[HSEsol] rhombohedral Ag-Cu-Co-Sn compound Ag3CuCo2Sn2 (R-3m), Pt replacing Cu (PtCu), substituted fraction x = 1/4 (remark: doubtful): total spin magnetic moment of the cell = 15.45 μ_B
[GGA-PBEsol] trigonal SrGeV2O8 (P-3), neutral vacancy on the O sublattice (v_O) (1-fold site), cell size N_atoms = 36: total spin magnetic moment of the cell = 2 μ_B, maximum local spin moment = 0.960 μ_B
[WC] TaTe4 (P4/mcc), V substituting for Ta, 1 in 8 (remark: doubtful: the moment doesn't fit the electron count, so bands are partly filled on this k-mesh): total spin magnetic moment of the cell = 1.466 μ_B, maximum local spin moment = 1.314 μ_B
[PBEsol+D3(BJ)] Sn3S4Se2, As replacing Se (AsSe) in a sheet, As doping level: 25% (remark: doubtful): total spin magnetic moment of the cell = 0.317 μ_B, maximum local spin moment = 0.126 μ_B
[LDA] orthorhombic magnesium cadmium oxide (Mg3CdO4) (Cmmm), N replacing O (NO) (next to 1 Cd and 5 Mg), substituted fraction x = 1/16: total spin magnetic moment of the cell = 1 μ_B, maximum local spin moment = 0.482 μ_B
[r²SCAN+D3(BJ)-ATM] monoclinic indium gallium aluminum arsenide (In4GaAl2As7) (Cm), neutral vacancy on the As sublattice (VAs) (site 4 of 7), cell size N_atoms = 42 (remark: doubtful): total spin magnetic moment of the cell = 0.250 μ_B, maximum local spin moment = 0.032 μ_B
[TASK] Mg2SiO4 (Fd-3m), Lu substituting for Mg, 1 in 8: total spin magnetic moment of the cell = 0.995 μ_B, maximum local spin moment = 0.472 μ_B
[GGA-PBEsol] cubic barium osmium hydride (Ba2OsH6) (Fm-3m), neutral vacancy on the Ba sublattice (VBa), cell size N_atoms = 36: total spin magnetic moment of the cell = 2.001 μ_B, maximum local spin moment = 0.440 μ_B
[r²SCAN] monoclinic aluminium orthovanadate (AlVO4) (P2/c), neutral vacancy on the O sublattice (v_O) (next to 1 Al and 2 V), cell size N_atoms = 24: total spin magnetic moment of the cell = 2 μ_B, maximum local spin moment = 0.746 μ_B
[r²SCAN] monoclinic SnGeSi2O8 (P2), Bi replacing Sn (BiSn), substituted fraction x = 1/4: total spin magnetic moment of the cell = 1 μ_B, maximum local spin moment = 0.181 μ_B
[HSE06+D3(BJ)] orthorhombic copper zinc tin oxide (Cu2ZnSnO4) (Pmm2), Ga replacing Zn (GaZn), substituted fraction x = 1/4: total spin magnetic moment of the cell = 3 μ_B, maximum local spin moment = 0.716 μ_B
[HISS] tetragonal lanthanum yttrium oxide (La2Y2O) (P4/mmm), Gd replacing Y (GdY) (14-fold site), substituted fraction x = 1/12: total spin magnetic moment of the cell = 7.287 μ_B, maximum local spin moment = 7.142 μ_B